When KNaFeSi4O10 [P-1, #2] is calculated with r2SCAN+U (remark: the magnetic order is undecided), the net spin moment is 0.2 μ_B/atom.

We ran PBE on the cerium tantalum boride CeTa4B4 [Pmmn, #59] and found that its crystal density is 12.81 g/cc, its decomposition energy ΔEd (compound minus competing phases) is 75 meV atom⁻¹, its cohesive energy of the solid is 7.54 eV per atom and its N(EF) is 0.46 per eV per atom.

When Ca6MgHg2 intermetallic [I4/mcm, #140] is calculated with r²SCAN, the calculated band gap is 0.0 eV.

We ran r2SCAN+rVV10 on the potassium nickel bromide K2NiBr6 [Fm-3m, #225] and found that its crystal density is 4.08 g/cc, its decomposition energy ΔEd (compound minus competing phases) is 41 meV atom⁻¹ and its cohesive energy of the solid is 2.83 eV per atom.